DFT results

Within r2SCAN, Ba$_2$Cu$_3$As$_4$ (space group Ibam) is found to have an average interband contribution to Im(ε) in the 800–2500 nm range of 9.1.
Within r2SCAN, La7Co2Sn3 (space group Cmmm) is found to have an average interband contribution to Im(ε) in the 800–2500 nm range of 38.